First-principles data

Q: What does RPBE ΔSCF on r2SCAN+rVV10 geometries give for a Cl atom (bonded to Al) of intact adsorbed AlCl3 on bare Ir(111) (coverage 0.98 per nm²) (remark: its lab check passed, but had no case like this)?
A: The Cl 2p3/2 BE (vs. E$_{F}$, one-point calibration to experiment) is 198.22 eV.